First-principles data

Crystal	Symmetry	Case	Method	Remark	Result
the product complex of the gas-phase ligand exchange MoCp2Cl2 + BH3 → MoHCp2Cl + BH2Cl	-	singlet	PW6B95-D3(BJ)//ωB97X-D3(BJ)	not checked against measurements	H$_{rel}$ (298 K, separated reactants as zero) -114.0 kJ mol⁻¹
MFM capacitor of tetragonal (P4mm) KNbO$_3$ (001) with its Co-terminated CoAl(001) top and bottom electrodes shorted	-	16-cation-plane film, NbO$_2$-terminated at the bottom and KO-terminated at the top, CoAl (CsCl type) strained to the film in-plane lattice, sharp interfaces, single domain, polarization up, toward the top electrode	r²SCAN+rVV10	not checked against measurements; carriers spilled into the film in r2SCAN+rVV10, so barriers and fields reflect a pinned band edge, not the interface	internal electric field along the film normal (positive along the polarization) -2.0 MV/cm
gaseous PtCl(PMe3)	-	name: chloro(trimethylphosphine)platinum	ωB97M-V//ωB97X-D3(BJ)	not checked against measurements	IP_ad 7.62 eV
Co(PF$_3$)$_4$ adsorbed on the P-precovered (5.1 nm⁻²), Co/Si-terminated CoSi(100) surface	-	surface cell area 1.56 nm²	rev-vdW-DF2	the surface itself rearranges	Bader net charge Q$_{ads}$ -0.15 e; change in work function due to adsorption 0.11 eV; wavenumber of the stiffest harmonic adsorbate mode 865 cm-1
BN	F-43m, No. 216	La on the B site, charge state q = 0	r²SCAN + T-matrix	not checked against measurements	lowest frequency of resonant phonon scattering, identified from phase shifts, sharp or broad 4.6 THz
a-InGaO (In:Ga = 1:2)	-	O atom (bonded to 2 In and 2 Ga at 1.87 to 2.51 Å), sample 5, generated by quenching, no defect introduced	DFT-r2SCAN	such values missed their lab check; a learned potential made the glass	electric quadrupole coupling constant C_Q of the O-17 nucleus 4.55 MHz; quadrupole asymmetry parameter η 0.43
H-terminated Si$_{0.5}$Ge$_{0.5}$(100)-(2×1) (one H per dimer atom)	-	band of the Hf-N stretch of N bonded to two C and Hf (mixed with the rock of CH3 bonded to C; 2 modes per cell) at the reacting site after the step Si-H* + Hf(NEtMe)4 → Si-Hf(NEtMe)3* + HNEtMe, cell area 1.2 nm²	DFT-PBEsol	not checked against measurements; one random arrangement of the alloy; the product may have lower forms; rough, from few k-points	absolute IR intensity A per cell (E ∥ surface, both directions summed) 63 km/mol
ordered Hf$_{0.5}$Zr$_{0.5}$O$_2$	Pc, No. 7	Sr on the Hf site, polar orthorhombic phase, Hf and Zr in alternate (001) planes, charge -1, spin 1/2, about C1 symmetry, nucleus: Zr with 7 O at 2.03 to 2.29 Å, 4.01 Å from the atom with the most spin	DFT-HSE06	this charge is never the stable one; the isotropic part lacks core polarization	anisotropic component (A∥ − A$_{iso}$)/2 of the ⁹¹Zr hyperfine tensor -5.23 MHz